DFT results

We ran GGA-PBE on ordered K1.5Na1.5SbO4 [P2, monoclinic] (remark: doubtful: it includes the strain energy of another functional's geometry) and found that its alloy formation enthalpy from the P2/c parent compounds K3SbO4 and Na3SbO4 is 35.81 meV per atom.